First-principles data

When β-Zn2V2O7 (space group C2/m) is calculated with PBEsol (remark: doubtful), the hole mass (harmonic mean over directions) is 2.442 m_e.
When trigonal GeS7Sb4 (space group P-3m1, trigonal) (-0.75% equibiaxial strain in (0001)) is calculated with r2SCAN+rVV10, the lattice constant a is 3.846 Å, the lattice constant c is 21.81 Å, the density is 4.660 g/cm³, the mean distance to the nearest neighbour is 2.680 Å, the shortest distance from S to its first shell of neighbours is 2.648 Å and the longest distance from S to its first shell of neighbours is 2.882 Å.